Calculated properties

trigonal ordered NbWS₃.₅Se₀.₅ [P3m1], neutral S-site vacancy (VS) (site 4 of 7), 36-atom supercell, elemental reference states by PET-MAD-S 1.6 (machine-learned potential) (remark: doubtful: it includes the strain energy of another functional's geometry) => formation enthalpy 3.65 eV
monoclinic ordered Ga₀.₅Al₀.₅Sb₀.₅As₀.₅ [Pm] by HSE06@PBE => calculated energy gap 0.81 eV
tetragonal InTe [I4/mcm], Br incorporated on the Te sublattice (BrTe), (001)-oriented, in-plane biaxial strain of +1%, 1 of 16 sites doped by PBEsol (remark: doubtful) => substitution energy E_sub -0.15 eV
BaSeS3 [P21/m], (100) surface, 16.3 Å film by PBEsol => VBM depth below vacuum 4.78 eV
ZrTiSi4 [Amm2], (010) surface, 5.4 Å film by PBE => vacuum work function 4.37 eV
PbBr2 [P63mc], sheet, 2 layers by PBEsol => electron affinity (EA) 4.07 eV
zinc-blende BP, (110) surface, 6.4 Å thick by PBEsol => electron affinity (EA) 5.22 eV
hexagonal YMn₆Sn₂Ge₄ [P6̄m2] by revPBE => calculated energy gap 0.00 eV
Mg5ZnO6 [C2/m], (100) surface, 12.8 Å film by LDA => electron affinity (EA) 2.34 eV
tetragonal Si₂CGe [P4̄m2], (100) surface, 8.7 Å thick by PBE+D3(BJ) => vacuum work function 4.38 eV
w-InN, (112̄0) surface, 5.3 Å thick by HSE06 => VBM depth below vacuum 5.88 eV
L12 Cu3Pd [Pm-3m] by PBE => average DOS within approximately ±0.4 eV of the Fermi level 0.365 states/eV per atom, Drude plasma energy ħω_p averaged over directions 6.835 eV, orientation-averaged ρλ product 8.244 10⁻¹⁶ Ω m², ΔH_mix from the Fm3̄m end members Pd and Cu -103.9 meV/atom
LiCo3Fe3SiGe3 [R3m] by PET-OMat-S (machine-learned potential) => formation energy -0.23 eV atom⁻¹
hcp Ni [P63/mmc], (10-10) surface, 4.2 Å film by PET-OMat-S (machine-learned potential) => surface formation energy 2.05 J m⁻² [lab value: Ni (Fm-3m): mean surface energy 1.73 J/m²]
orthorhombic ScTaO₄ [Cmmm], neutral O-site vacancy (VO) (next to 2 Sc and 1 Ta), 24-atom supercell, elemental reference states by PBE => formation enthalpy 6.50 eV
HfTi2Fe [P4/mmm] by PET-OMat-S (machine-learned potential) => volume 16.2 Å³/atom
orthorhombic HfNb₂VO₈ [Pmmm] by PET-OMat-S (machine-learned potential) => Debye temperature from elastic wave velocities 512.9 K
MgZn4SSe4 [R3m], (11-20) surface, 4.0 Å film by PBEsol => mean nearest-neighbour (NN) spacing 2.344 Å, height difference between the highest and lowest nuclei in the film 2.778 Å, closest atom–atom distance 2.241 Å
monoclinic ordered In₀.₂₅Ga₀.₇₅As₀.₂₅P₀.₂₅Sb₀.₅ [Cm], (010) surface, 10.5 Å thick by r2SCAN => VBM depth below vacuum 4.99 eV
AuInSn [R-3m], (10-11) surface, 8.0 Å film by PBE+D3 => average DOS within approximately ±0.2 eV of the Fermi level 0.345 states/eV per atom
hexagonal Ni₃Sn, (0001) surface, 10.5 Å thick by r2SCAN (remark: doubtful: it includes the strain energy of another functional's geometry) => surface formation energy 1.54 J m⁻²
hexagonal La₃Si₃Sb [P6̄m2], neutral Si-on-Sb antisite defect (SiSb), cell size N_atoms = 28 by LDA => average DOS within approximately ±0.4 eV of the Fermi level 0.530 states/eV per atom
B11 ZrAg [P4/nmm] by r2SCAN => lattice parameter a 3.479 Å, c-axis lattice parameter 6.612 Å, ρ 8.263 g/cm³, mean nearest-neighbour (NN) spacing 2.907 Å, closest atom–atom distance 2.875 Å [lab value: a = 3.47 Å (TiCu type (B11))]
tetragonal TaZrCu [I4mm], (100) surface, 8.6 Å thick by PBEsol => mean nearest-neighbour (NN) spacing 2.701 Å, height difference between the highest and lowest nuclei in the film 7.284 Å, closest atom–atom distance 2.601 Å
PdZn [R-3m], (11-20) surface, 7.1 Å film by PBE => vacuum work function 4.36 eV
trigonal Sn₂SiGe₃ [P3m1], Ga incorporated on the Sn sublattice (GaSn) (next to 3 Ge and 1 Si), substituted fraction x = 1/8 by rev-vdW-DF2 => average DOS within approximately ±0.4 eV of the Fermi level 0.151 states/eV per atom
TiCoSi [Pnma], (001) surface, 10.3 Å film by rev-vdW-DF2 => vacuum work function 3.74 eV
rhombohedral ordered CdSe₀.₅Te₀.₅ [R3m] by PET-OMat-S (machine-learned potential) => volume 33.1 Å³/atom
monoclinic HgZn₅Te₆ [Cm], (010) surface, 13.0 Å thick by SevenNet-0 (machine-learned potential) => surface formation energy 0.20 J m⁻²
orthorhombic CdAs [Pbca], (010) surface, 11.7 Å thick by PBEsol => surface formation energy 0.53 J m⁻²
CaPd2As2, (100) film, about 9 Å thick (on the ordered crystal's own axes) by WC => vacuum work function 4.02 eV
orthorhombic TiGeO₄ [Cmmm], (010) surface, 16.3 Å thick by HSE06 => calculated smallest valence-to-conduction band gap at the same k-point 2.627 eV